First-principles data

At the rVV10 level, a neutral Se vacancy (site 4 of 4) in Pt5Se8Te2 (space group P-3m1) (45-atom cell, from the pure elements) shows a defect formation energy of 1.73 eV.

According to N12, a neutral Co interstitial in 4H-SiC (space group P63mc) (72-atom cell, from the pure elements) (remark: doubtful: it includes the strain energy of another functional's geometry) has a defect formation energy of 3.90 eV.

According to DFT-PBEsol, the neutral Ta vacancy (5-fold site) in C<sub>4</sub>Sc<sub>2</sub>Ta<sub>3</sub> (space group C2/m) (27 atoms per supercell, pure elements as reference) has a defect formation energy of 5.89 eV.

According to DFT-HSE06, the neutral C vacancy (next to 4 Nb and 2 Ti) in C<sub>2</sub>N<sub>6</sub>Nb<sub>3</sub>Ti<sub>5</sub> (space group Pm) (32 atoms per supercell, pure elements as reference) (remark: doubtful: it includes the strain energy of another functional's geometry) has a defect formation energy of 0.62 eV.